{"compound": "gas-phase reaction Hf(CH3O)(MeCp)2(CH3) + C6H5OH → Hf(OC6H5)(MeCp)2(CH3) + CH3OH", "system": "second reactant: a molecular model of a phenolic hydroxyl; surface modeled: an oxidised carbon mask, or a resist", "method": "ωB97X-D3(BJ)", "Hf-O bond length in the first product (bond formed by the reaction) [angstrom]": 1.99, "Mayer bond order of the new Hf-O bond in the first product": 0.90, "partial atomic charge (Hirshfeld) on Hf in product 1 [e]": 0.57, "distance between the newly bonded H and O atoms in the second product [angstrom]": 0.96, "MBO of the newly formed H–O bond in product 2": 0.98}
{"compound": "Hf(OH)3–OY(OH)2(H2O) in an aqueous environment", "system": "before reaction begins at the bond denoted by the dash", "method": "B3LYP-D4/C-PCM", "d(Hf–O) for the bond to the leaving group [angstrom]": 1.913}
{"compound": "gas-phase reaction HfCpCl3 + Si(OH)(NH2)3 → Hf(OSi(NH2)3)Cl3 + CpH", "system": "second reactant: a molecular model of a silanol on nitride; surface modeled: silicon nitride", "method": "ωB97X-D3(BJ)", "remark": "the new group bends back onto the metal, which a surface may not allow", "Hf-O bond length in the first product (bond formed by the reaction) [angstrom]": 1.96, "Mayer bond order of the new Hf-O bond in the first product": 1.05, "partial atomic charge (Hirshfeld) on Hf in product 1 [e]": 0.66}
{"compound": "first intermediate in the aqueous cleavage of the Hf-O bond of Hf(OH)3-OZr(OH)3 (a cluster model of doped or mixed HfO2) by HF with H3O⁺", "system": "3 further explicit waters, etchant at 1 mol/L, its parts already together, a path on which the metal first binds the new group; at this point: with the bond whole and a new group other than water on the metal", "method": "B3LYP-D4/C-PCM", "d(Hf–O) for the bond to the leaving group [angstrom]": 1.978, "length of the new Hf-F bond [angstrom]": 2.010, "angle θ between the newly formed bond and the bond to the leaving group (LG) [°]": 101}
{"compound": "the transition state of the gas-phase reaction Hf(CH3O)3Cp + HOSiH2OSiH2OH → Hf(OSiH2OSiH2OH)(CH3O)2Cp + CH3OH", "system": "singlet path; path: direct proton transfer from the second OH; second reactant: a molecular model of a pair of neighbouring silanols; surface modeled: silica", "method": "ωB97X-D3(BJ)", "incipient Hf–O bond distance [angstrom]": 2.44, "forming-bond Hf-O Mayer BO": 0.34, "H-O distance (shorter forming bond) [Å]": 1.34, "H-O Mayer bond order (shorter forming bond)": 0.31, "H-O distance (longer forming bond) [Å]": 2.85, "H-O Mayer bond order (longer forming bond)": 0.00}
{"compound": "gas-phase reaction Hf(N(CH3)2)3Cp + C6H5OH → Hf(OC6H5)(N(CH3)2)2Cp + HN(CH3)2", "system": "second reactant: a molecular model of a phenolic hydroxyl; surface modeled: an oxidised carbon mask, or a resist", "method": "ωB97X-D3(BJ)", "Hf-O bond length in the first product (bond formed by the reaction) [angstrom]": 1.99, "Mayer bond order of the new Hf-O bond in the first product": 0.92, "partial atomic charge (Hirshfeld) on Hf in product 1 [e]": 0.65, "distance between the newly bonded H and N atoms in the second product [angstrom]": 1.01, "MBO of the newly formed H–N bond in product 2": 0.98}
{"compound": "gaseous Hf(OEt)3⁻", "system": "singlet, anion of: triethoxohafnium", "method": "ωB97X-D3(BJ)", "distance between the central Hf atom and a coordinating O atom [angstrom]": 1.954, "smallest O–Hf–O bond angle [°]": 117, "maximum O-Hf-O angle [°]": 122}
{"compound": "an intermediate of the gas-phase reaction HfI4 + HOSiH2OSiH2OH → Hf(OSiH2OSiH2OH)I3 + HI", "system": "singlet, whose only reacting bonds are the old Hf-I and the old H-O and the new Hf-O and the new H-O; path: proton relay through the neighboring OH; second reactant: a molecular model of a pair of neighbouring silanols; surface modeled: silica", "method": "ωB97X-D3(BJ)", "d(Hf–O) for the bond formed by the reaction [angstrom]": 1.92, "Hf-O Mayer bond order (bond formed by the reaction)": 1.05, "d(H–I) for the bond formed by the reaction [angstrom]": 2.15, "H-I Mayer bond order (bond formed by the reaction)": 0.35, "d(H–O) for the bond formed by the reaction [angstrom]": 1.02, "H-O Mayer bond order (bond formed by the reaction)": 0.78}
{"compound": "second intermediate in the aqueous cleavage of the Hf-O bond of Hf(OH)3-OZr(OH)3 (a cluster model of doped or mixed HfO2) by HF with H3O⁺", "system": "3 further explicit waters, etchant at 1 mol/L, its parts already together, a path on which the metal first binds the new group; at this point: with the bond whole and a new group other than water on the metal", "method": "B3LYP-D4/C-PCM", "d(Hf–O) for the bond to the leaving group [angstrom]": 2.168, "length of the new Hf-F bond [angstrom]": 1.993, "angle θ between the newly formed bond and the bond to the leaving group (LG) [°]": 88}
{"compound": "the fourth transition state in the aqueous cleavage of the Hf-O bond of Hf(OH)3-OZr(OH)3 (a cluster model of doped or mixed HfO2) by HF2⁻", "system": "3 further explicit waters, etchant at 1 mol/L, a path on which the metal first binds the new group; at this point: Hf-O breaks", "method": "B3LYP-D4/C-PCM", "d(Hf–O) for the bond to the leaving group [angstrom]": 3.330, "imaginary frequency magnitude [1/cm]": 72}
{"compound": "gas-phase reaction Hf(N(CH3)2)3Cp + Si(OH)(NH2)3 → Hf(OSi(NH2)3)(N(CH3)2)3 + CpH", "system": "second reactant: a molecular model of a silanol on nitride; surface modeled: silicon nitride", "method": "ωB97X-D3(BJ)", "remark": "the new group bends back onto the metal, which a surface may not allow", "Hf-O bond length in the first product (bond formed by the reaction) [angstrom]": 2.04, "Mayer bond order of the new Hf-O bond in the first product": 0.84, "partial atomic charge (Hirshfeld) on Hf in product 1 [e]": 0.72}
{"compound": "second intermediate in the aqueous cleavage of the Hf-O bond of Hf(OH)3-OTi(OH)3 (a cluster model of doped or mixed HfO2) by HCl", "system": "3 further explicit waters, etchant at 1 mol/L, its parts already together, a path on which the metal first binds the new group; at this point: with the bond whole and a new group other than water on the metal", "method": "B3LYP-D4/C-PCM", "d(Hf–O) for the bond to the leaving group [angstrom]": 2.213, "length of the new Hf-Cl bond [angstrom]": 2.494, "angle θ between the newly formed bond and the bond to the leaving group (LG) [°]": 92}
{"compound": "second transition state in the aqueous cleavage of the Hf-O bond of Hf(OH)2F-OHf(OH)3 (a cluster model of HfO2) by H2O2 (keeping its O-O bond)", "system": "3 further explicit waters, etchant at 1 mol/L, a path on which the metal first binds the new group; at this point: H transfer", "method": "B3LYP-D4/C-PCM", "d(Hf–O) for the bond to the leaving group [angstrom]": 2.163, "imaginary frequency magnitude [1/cm]": 543}
{"compound": "first transition state in the aqueous cleavage of the Hf-O bond of Hf(OH)3-OZr(OH)3 (a cluster model of doped or mixed HfO2) by F⁻", "system": "3 further explicit waters, etchant at 1 mol/L, a path on which the metal first binds the new group; at this point: Hf-F forms", "method": "B3LYP-D4/C-PCM", "d(Hf–O) for the bond to the leaving group [angstrom]": 2.019, "imaginary frequency magnitude [1/cm]": 118, "Hf···F distance for the bond being formed [angstrom]": 3.046, "entering group–reaction centre–leaving group angle [°]": 75}
{"compound": "the gas-phase reaction HfCpCl3 + SiF(OH)(OSiH3)2 → Hf(OSiF(OSiH3)2)CpCl2 + HCl", "system": "second reactant: a molecular model of a silanol beside a fluoride; surface modeled: silica", "method": "ωB97X-D3(BJ)", "Hf-O bond length in the first product (bond formed by the reaction) [angstrom]": 1.95, "Mayer bond order of the new Hf-O bond in the first product": 0.96, "partial atomic charge (Hirshfeld) on Hf in product 1 [e]": 0.64, "distance between the newly bonded H and Cl atoms in the second product [angstrom]": 1.28, "MBO of the newly formed H–Cl bond in product 2": 0.99}
{"compound": "gaseous Hf(OMe)4", "system": "name: tetramethoxohafnium", "method": "ωB97X-D3(BJ)", "distance between the central Hf atom and a coordinating O atom [angstrom]": 1.932, "smallest O–Hf–O bond angle [°]": 109, "maximum O-Hf-O angle [°]": 110}